| Crystal | Symmetry | Case | Functional | Remark | Result |
|---|---|---|---|---|---|
| Ba₃MgAg₂ | P4/mmm | Au-for-Ag substitution, substitution level 1/8 | r2SCAN meta-GGA | - | a-axis length 4.107 angstrom; lattice parameter c 12.88 angstrom; mean distance between the dopant and its 8 nearest neighbours 3.489 angstrom; volume change per atom -0.695 % |
| ScRhPtIn | I-4m2 | (100) surface, 10.7 Å film | HSE06 hybrid DFT | - | N(E) within ~0.2 eV of EF 0.311 states/eV per atom |
| Re₂SSeTe₂ | P1̄ | - | HISS | - | calculated band gap 1.3 eV |
| Fe₂Pd₉Bi | P4/mmm | Co-for-Pd substitution (site 4 of 4), substitution level 1/18 | r²SCAN+rVV10 | doubtful: it includes the strain energy of another functional's geometry | substitutional energy 0.6 eV |